AgCuAs2S2 (Pmn21) was studied in PET-OMat-S (machine-learned potential), where its G_H equals 17.57 GPa and its VRH Young's modulus equals 47.73 GPa.
Within PET-OMat-S+D3(BJ) (machine-learned potential), InGa2Al2Sb5 (R3m) is found to have a G_H of 25.72 GPa, a VRH Young's modulus of 65.77 GPa, a second-order elastic constant C11 of 87.97 GPa, a second-order elastic constant C12 of 32.68 GPa, a second-order elastic constant C13 of 26.85 GPa and a second-order elastic constant C33 of 97.39 GPa.
Within PET-MAD-S 1.6 (machine-learned potential), Zn2STe (P3m1) is found to have a G_H of 28.04 GPa, a VRH Young's modulus of 72.47 GPa, a second-order elastic constant C11 of 96.11 GPa, a second-order elastic constant C12 of 39.94 GPa, a second-order elastic constant C13 of 33.76 GPa and a second-order elastic constant C33 of 117.0 GPa.
Within DFT (r2SCAN), SnSi7C8 (F-43m) is found to have a G_H of 176.5 GPa, a VRH Young's modulus of 414.4 GPa, a second-order elastic constant C11 of 377.0 GPa, a second-order elastic constant C12 of 129.6 GPa, a second-order elastic constant C44 of 223.9 GPa and a max. Γ phonon freq. (computed cell) of 857.5 1/cm.
Within rev-vdW-DF2, SnGeSeTe (Pmn21) is found to have a G_H of 18.17 GPa, a VRH Young's modulus of 44.74 GPa and a VRH Poisson's ratio of 0.231.
MgZn4S5 (Imm2) was studied in MACE-MPA-0 (machine-learned potential), where its G_H equals 27.55 GPa, its VRH Young's modulus equals 72.76 GPa, its max. Γ phonon freq. (computed cell) equals 335.8 1/cm, its VRH Poisson's ratio equals 0.321, its speed of sound (longitudinal, polycrystalline) equals 5.409 km/s and its aggregate shear-wave velocity V_S equals 2.780 km/s.
Within PET-MAD-S 1.6+D3(BJ) (machine-learned potential), SnGeSSe3 (Pm) is found to have a G_H of 18.60 GPa, a VRH Young's modulus of 48.06 GPa and a VRH Poisson's ratio of 0.291.
Within Stillinger-Weber (force field), Cd3ZnTe2S2 (Cmm2) is found to have a G_H of 27.82 GPa, a VRH Young's modulus of 71.77 GPa, a max. Γ phonon freq. (computed cell) of 393.2 1/cm, an alloy formation enthalpy from the P-43m parent compounds Cd3ZnTe4 and Cd3ZnS4 of 36.31 meV/atom, a VRH Poisson's ratio of 0.290 and a speed of sound (longitudinal, polycrystalline) of 4.173 km/s.
TiVRuC (P-3m1) was studied in PET-OMAD-S (machine-learned potential), where its G_H equals 76.41 GPa, its VRH Young's modulus equals 207.1 GPa, its second-order elastic constant C11 equals 402.0 GPa, its second-order elastic constant C12 equals 148.2 GPa, its second-order elastic constant C13 equals 151.7 GPa and its second-order elastic constant C33 equals 438.4 GPa.
Within MACE-MPA-0 (machine-learned potential), Cd3HgZn4Se8 (R3m) is found to have a G_H of 17.04 GPa, a VRH Young's modulus of 45.52 GPa, a second-order elastic constant C11 of 72.29 GPa, a second-order elastic constant C12 of 32.86 GPa, a second-order elastic constant C13 of 29.55 GPa and a second-order elastic constant C33 of 87.61 GPa.
Within AM05, CsRb3Au4 (P4/mmm) is found to have a G_H of 7.26 GPa, a VRH Young's modulus of 17.98 GPa, a second-order elastic constant C11 of 21.26 GPa and a second-order elastic constant C12 of 5.74 GPa.
Within DFT (PBEsol), CdAl2SnSb4 (Cm) (remark: doubtful) is found to have a G_H of 22.25 GPa, a VRH Young's modulus of 57.66 GPa, a VRH Poisson's ratio of 0.296, a speed of sound (longitudinal, polycrystalline) of 3.893 km/s, an aggregate shear-wave velocity V_S of 2.097 km/s and a Debye temperature from elastic wave velocities of 220.3 K.